Compound; Case; Theory; Remark; (+5/+4) charge transition level above the VBM of monoclinic HfO2 [eV]
V_O–N complex near the m-HfO2(001)/a-SiO2 interface; z = 5.9 Å into m-HfO2, with z = 0 at interface 1; HSE06 hybrid DFT; "one site in one model; a nearby site is lower; a lower state of another sort isn't counted; this method missed its lab check"; 0.48